DFT results

- F_i in a-InGaZnO$_4$, mean over 4 sites with 1 Ga + 1 Zn around the defect's anion: HSE06 (remark: a learned potential made the glass; not checked against measurements; a lower hop is often missed; one hop doesn't show how mobile it is) lowest single-hop migration barrier of F, charge -1 0.75 eV
- amorphous SiBCN with 8% H (modelled as Si28B24N54C8H10), one NO molecule, at one cell's bottleneck, in a ring of 5 Si, 2 B and 7 N atoms, centred 1.27 Å from the nearest atom of the undisturbed glass, closest contact N to H 2.08 Å: transition-state theory on r2SCAN+rVV10 (remark: not checked against measurements; the glass is a bond-switching model; the search can miss sites where the gas takes an electron or reacts; for the intact gas, which may also react with the glass; uncertain by an order of magnitude or more; a real film may be far more permeable) log10 of that cell's dilute-gas permeability in mol/(m s Pa) at 200 °C -24.1, log10 of that cell's dilute-gas permeability in mol/(m s Pa) at 400 °C -21.6
- amorphous HfO2 with 6.7 F per nm², surface Hf atom (bonded to 5 O and F, and to F of the adsorbate; 3.3 Å below the adsorbate-free surface's top heavy atom) beside intact adsorbed SiF4, coverage 0.84 per nm²: r2SCAN ΔSCF on r2SCAN+rVV10 geometries (remark: its lab check passed, but had no case like this; one small patch, and a learned potential made the glass; the surface is metastable, as it has a lower form; a bond of the surface opens; less sure for a transition metal in a compound) Hf 4f7/2 binding energy shift relative to the substrate peak 0.64 eV, Hf 4f7/2 BE shift from the substrate line (initial-state part only) 0.48 eV, core-hole screening contribution to the Hf 4f7/2 BE shift relative to the substrate signal 0.16 eV
- sphalerite (ZnS), Cl-on-S substitution neighboring a S vacancy ($\mathrm{Cl_{S}}$–$\mathrm{V_{S}}$), minimum-energy configuration at every charge state: r2SCAN (remark: not checked against measurements) lowest principal elastic dipole moment at charge +1 and E$_F$ = E$_v$ (positive sign: defect expands the lattice) -8.0 eV, middle principal elastic dipole moment at charge +1, Fermi level at VBM (sign convention: positive expands the crystal) -3.4 eV, highest principal component of the elastic dipole tensor, P$_{max}$ (charge state +1, Fermi level at the valence band maximum, positive for expansion of the host) -0.5 eV
- wurtzite AlN with 16.7% Zn and 16.7% Hf on the cation sublattice, (0001) film, -2% biaxial strain, Al$_{32}$Zn$_8$Hf$_8$N$_{48}$ SQS cell, homogeneous polarization switching via the h-BN-like structure: r2SCAN+rVV10 (remark: this method missed its lab check; real films switch at far lower fields) homogeneous-switching coercive field from the path's steepest slope, forward 37.1 MV/cm, intrinsic coercive field from max. dE/dP along the path, backward switching 37.3 MV/cm
- amorphous In-Zn-O with In:Zn = 2:1, O atom (bonded to 3 In; to 4 In without the defect; 2.74 Å from the defect) at an O vacancy (charge 0; the missing O was bonded to 3 In; nearest metals In at 1.3 Å, In at 1.7 Å, In at 3.4 Å, Zn at 3.5 Å and In at 3.5 Å): r2SCAN (remark: not checked against measurements; a learned potential made the glass; the structure isn't a minimum in HSE06; it may ionize in a larger cell; includes a lasting rearrangement of the glass; with the core hole its sign may differ) initial-state contribution to the O 1s binding energy shift from the average over O atoms in the defect-free film -0.60 eV, initial-state chemical shift of the O 1s XPS binding energy from the same atom's defect-free value -0.38 eV
- α-cristobalite SiO2(101) with 2.4 OSiMe3 and 2.4 OH per nm², band of the rock of CH3 bonded to Si (the highest in wavenumber of 3 such; 3 modes per cell) at the reacting site after the step O-H* + SiMe3(NMe2) → O-SiMe3* + HNMe2, 1.6 nm² cell: rev-vdW-DF2 (remark: such values missed their lab check in r2SCAN+rVV10; one of several forms of this termination; the product may have lower forms) intensity-weighted centroid of the harmonic frequencies 843 1/cm
- the reaction CH2CH* → C2H2* + H* on Co/Si-terminated CoSi2(110): harmonic transition-state theory on RPBE//rev-vdW-DF2 decadic logarithm of the forward rate coefficient in s⁻¹ at 200 °C 5.4, decadic logarithm of the forward rate coefficient in s⁻¹ at 300 °C 6.7, decadic logarithm of the forward rate coefficient in s⁻¹ at 400 °C 7.6, log10 of the reverse reaction rate per site in s⁻¹ at unit coverages and 300 °C 8.0
- clean Si(001)-2×1, strained by +1.5% in its plane, neutral P atom on Si's site, 2.44 nm² supercell: HSE06-D3(BJ)//r2SCAN+rVV10 (remark: its k-points omit Γ, so the gap may be too wide; the reference's carrier lies at the surface, so it depends on that one's depth) calculated slab band gap with P in the top atomic layer 0.79 eV, highest occupied level of the slab with P in the top atomic layer, relative to vacuum -5.41 eV, LUS of the slab with P in the top atomic layer vs. E$_{vac}$ -4.62 eV
- the gas-phase ligand exchange Ti(CH3)Cl3 + Zn(C2H5)2 → Ti(C2H5)(CH3)Cl2 + Zn(C2H5)Cl: PBE0-D3(BJ)//ωB97X-D3(BJ) (remark: not checked against measurements; the saddle lies below the separated products; part of the path wasn't followed, so the barrier may be higher) ΔH‡(298 K) from separated reactants on the singlet surface -2.7 kJ/mol
- a-In–Ga–Zn–O with cation ratio In:Ga:Zn = 2:1:1, O atom (bonded to 1 In, 1 Ga and 1 Zn; 2.63 Å from the defect) at an O vacancy (charge +2; the missing O was bonded to 3 In and 1 Zn; nearest metals In at 2.2 Å, In at 2.4 Å, In at 2.4 Å, Zn at 2.9 Å and Ga at 3.5 Å): r2SCAN (remark: such values missed their lab check; a learned potential made the glass; includes a lasting rearrangement of the glass) C_Q (e²qQ/h) of ¹⁷O 4.62 MHz, electric field gradient asymmetry parameter 0.89
- amorphous Ga-Zn-O with Ga:Zn = 2:1, Ga atom (with a share of the trapped electrons; neighbours O at 1.93, 1.94 and 1.96 Å; nearest metal Ga at 2.58 Å; 3.93 Å from the defect) at interstitial H (charge -1; as a hydroxyl; nearest metals Ga at 2.5 Å, Zn at 2.5 Å, Zn at 2.5 Å, Ga at 3.0 Å and Ga at 3.0 Å): r2SCAN (remark: a learned potential made the glass; metals trap two of the electrons; includes a lasting rearrangement of the glass) sphere-projected s population difference for the same atom (defective minus defect-free) 0.13
- RuSi [No. 221], under (112)[11$\bar{1}$] shear, all other stress components relaxed: PBEsol (remark: not checked against measurements; in r2SCAN an instability sets in before the peak) engineering shear strain at peak shear stress 24.5 %
- rock-salt MgO, Al-on-Mg substitution neighboring a F-on-O substitution ($\mathrm{Al_{Mg}}$–$\mathrm{F_{O}}$), charge state 0: r2SCAN Mg Bader charge averaged over 2 atoms located 2.2 Å from the center of the defect 1.67 e, Mg Bader charge averaged over 2 atoms located 2.3 Å from the center of the defect 1.66 e, O Bader charge averaged over 2 atoms located 2.5 Å from the center of the defect -1.71 e, O Bader charge averaged over 2 atoms located 2.7 Å from the center of the defect -1.72 e, atoms-in-molecules (AIM) charge of one magnesium atom 3.2 Å from the defect's center 1.65 e, atoms-in-molecules (AIM) charge of one oxygen atom 3.3 Å from the defect's center -1.70 e
- bare Ge(100) slab with p(2×2) dimer buckling, surface Ge atom (bonded to 3 Ge, and to Cl of the adsorbate; 0.6 Å below the adsorbate-free surface's top heavy atom; one of 3 alike) beside reacted GeCl4 (split into Cl2Ge (on Ge) and 2 × Cl (on Ge)), adsorbate coverage of 0.78 per nm²: r2SCAN on r2SCAN+rVV10 geometries (remark: other products may be lower) Q$_{Bader}$ of Ge (ground state) 0.27 e, Bader charge of Ge with the core hole (hole charge included) 0.00 e, max–min spread in initial-state Ge 3d5/2 chemical shifts among like atoms 0.08 eV
- O_i near the a-Al$_2$O$_3$/a-In$_3$GaZn$_2$O$_8$ interface, interface 1, depth 2.3 Å (a-Al$_2$O$_3$), coordinated by 2 O at charge +2 and by 1 Al, 1 In, 1 Zn at charge -2: r2SCAN (remark: one site in one model; the defect moves or rebonds away from this site; its depth differs with its charge; the same calculation in HSE06 missed its lab check) effective correlation energy U_eff at charge state 0 0.66 eV, effective correlation energy U_eff at charge state -1 0.20 eV
- near-interface O interstitial in Al$_2$O$_3$/Ge(001), 1.5 Å into the Ge from interface 2, the lower (001) face of Ge against Al2O3, bonded to 2 Ge at charge 0, bonded to 1 Al + 2 Ge at charge -2: TASK (remark: one site in one model; not converged with the cell's size; the same calculation in HSE06 missed its lab check) effective correlation energy U_eff at charge state -1 -0.73 eV
- Ni [Fm-3m], free-standing 0.8 nm thick (111) film, 4 atomic layers, 300 K, current along [10-1]: RPBE on rescaled PBEsol geometries (remark: not checked against measurements) G$_{ball}$/W 15.6 G₀/nm, area-normalized ballistic conductance 1.48 ×10¹⁵ S/m², ratio of ballistic conductance per cross-sectional area to that of the bulk 0.847, (σ/τ)/(σ/τ)_bulk at equal constant τ 0.894, relative contribution of the majority spin channel to the total ballistic conductance 35 %
- In at the (20-21)[1-210] symmetric tilt grain boundary in hcp Ru, substituting on the most open Ru site, one solute atom per 0.72 nm²: r2SCAN (remark: this method missed its lab check) ΔE$_{seg}$ (bulk Ru substitutional reference, negative = exothermic segregation) -1.14 eV
- 4H-SiC, P-on-C substitution neighboring a Sc-on-Si substitution ($\mathrm{P_{C}}$–$\mathrm{Sc_{Si}}$), 4H polytype, charge +1, spin 1/2, on the quasi-cubic site of C and the quasi-cubic site of Si, about Cs symmetry, nucleus: Sc with 4 C at 2.07 to 2.37 Å and 1 P at 2.43 Å, part of the defect, 2.14 Å from the atom with the most spin: DD-PBE0 on HSE06 geometries spin-up minus spin-down electron count in the atom's Voronoi cell 0.092 electrons
- wurtzite AlN [P63mc], Mn on Al's site, charge 0, spin 2, about C3v symmetry, nucleus: N with 1 Mn at 1.91 Å and 3 Al at 1.91 Å, 1.91 Å from the atom with the most spin: HSE06 local p-channel spin population (PAW-sphere projection) -0.073 electrons
- amorphous In-Ga oxide (In:Ga = 1:5), O atom (bonded to 3 Ga; 3.70 Å from the defect) at interstitial H (charge -1; as H on metal; nearest metals Ga at 1.5 Å, In at 2.2 Å, Ga at 2.7 Å, Ga at 3.1 Å and Ga at 3.2 Å): HSE06 on r2SCAN geometries (remark: such values missed their lab check; a learned potential made the glass; usually not the lowest form at this charge) C_Q (e²qQ/h) of ¹⁷O 5.71 MHz
- the intermediate in the aqueous cleavage of the Si-Si bond of Si(OH)-Si at a corner of a ten-atom cage cut from silicon and capped with H, as on a (111) face (a cluster model of silicon) by HF with H3O⁺, 3 further explicit waters, etchant at 1 mol/L, its parts already together, associative path; at this point: adduct: B3LYP-D4/C-PCM distance between the central Si and the leaving Si 2.355 Å, new Si–F bond length 1.840 Å, bond angle between the newly attached and departing groups 90 °
- amorphous In-Zn oxide (In:Zn = 1:3), O atom (bonded to 2 In and 2 Zn; 2.91 Å from the defect) at interstitial H (charge -1; as a hydroxyl; nearest metals Zn at 2.5 Å, In at 2.5 Å, Zn at 2.6 Å, In at 2.7 Å and Zn at 2.7 Å): LAK on r2SCAN geometries (remark: such values missed their lab check; a learned potential made the glass; it may ionize in a larger cell; metals trap two of the electrons, and in HSE06 such forms are almost never as stable as charge +1) C_Q (e²qQ/h) of ¹⁷O -2.21 MHz